Calculated properties

We ran r2SCAN+SOC on a titanium-for-molybdenum substitution (TiMo) (8-fold site) in Ta₄W₂Mo₃ (P3̄m1, trigonal) (1/12 substitution) and found that its density of electronic states g(E) within roughly 0.4 eV on either side of the Fermi level is 0.664 states/eV per atom.
When a bromine-for-selenium substitution (BrSe) in Bi₃Te₂Se₂ (C2/m, monoclinic) (with 16.7% bromine) is calculated with MS-B86bl, the density of electronic states g(E) within roughly 0.4 eV on either side of the Fermi level is 0.399 states/eV per atom.
When Ag substituting for Mg (next to 6 Mg, 4 Sr and 2 Zn) in SrMg4Zn (Pmma) (1 in 16) is calculated with HSE06, the density of electronic states g(E) within roughly 0.4 eV on either side of the Fermi level is 0.430 states/eV per atom.
We ran r2SCAN on Zn substituting for Pt in Hf6PtBi (Pm-3) (1 in 4) and found that its density of electronic states g(E) within roughly 0.4 eV on either side of the Fermi level is 0.725 states/eV per atom.
When a fluorine-for-oxygen substitution (FO) (site 2 of 3) in Ru₂O₅ (C2/c, monoclinic) (1/20 substitution) is calculated with HSE06, the density of electronic states g(E) within roughly 0.4 eV on either side of the Fermi level is 0.407 states/eV per atom.
When neutral carbon at an interstitial site (Cᵢ) in Pd₄Cu₃Ga (I4/mmm, tetragonal) (32-atom supercell) is calculated with HSE06, the density of electronic states g(E) within roughly 0.4 eV on either side of the Fermi level is 0.261 states/eV per atom.
When a neutral Pd vacancy (next to 7 Ga, 1 Hf and 6 Pd) in HfPd3Ga2 (P-3m1) (36-atom cell) is calculated with r2SCAN, the density of electronic states g(E) within roughly 0.4 eV on either side of the Fermi level is 0.423 states/eV per atom.
We ran PBEsol on Zr₂TiVN₄ (R3m, rhombohedral) and found that its density of electronic states g(E) within roughly 0.4 eV on either side of the Fermi level is 0.497 states/eV per atom.